First-principles data

* Al2AsBi (R3m), (11-20) surface, 8.4 Å film: PBE+D3 theoretical electronic band gap 0.7 eV
* ZrGe2 (Cmcm), (010)-oriented surface, 7.4 Å slab: DFT-PBE theoretical electronic band gap 0.0 eV; vs experiment: bulk ZrGe2 (oC12 (ZrSi2), Cmcm): band gap = 0 eV (a metal, no gap)
* Sn3SeTe2 (P-3m1), (10-10)-oriented surface, 15.1 Å slab: hybrid DFT (HSE06) theoretical electronic band gap 0.3 eV
* Ga2PAs (Pmc2_1), (110)-oriented surface, 10.3 Å slab: GLLB-SC theoretical electronic band gap 2.1 eV; vs experiment: bulk GaP0.5As0.5 (alloy, F-43m): band gap = 2.05 eV
* B2AlP2As (P3m1): DFT-PBE theoretical electronic band gap 0.6 eV
* Ga2TeS, sheet: GLLB-SC theoretical electronic band gap 2.4 eV
* NbYN2S (P-6m2): DFT-PBEsol (remark: doubtful: the gap is so narrow that the bands may be crossed or inverted) theoretical electronic band gap 0.1 eV
* Hf2TiSiO8 (I-4m2): GW (G0W0 from PBE) theoretical electronic band gap 6.0 eV
* GaInSe2 (Pm), freestanding sheet, layer count 2: DFT (LDA) theoretical electronic band gap 1.1 eV
* Ga4AlSb5 (Imm2), (100) surface, 8.8 Å film: DFT-PBE theoretical electronic band gap 0.6 eV; vs experiment: Al0.2Ga0.8Sb (alloy, F-43m): band gap = 0.94 eV (300 K, cast ingot, p-type 8.6e17 to 2.8e18 cm-3, optical)
* PbZnO2 (P4mm): hybrid DFT (HSE06) theoretical electronic band gap 2.7 eV
* monoclinic HfO2 (P21/c), (010) surface, 7.8 Å film: HSE06@PBE theoretical electronic band gap 3.4 eV; vs experiment: bulk HfO2 (monoclinic, P21/c): band gap = 5.8 eV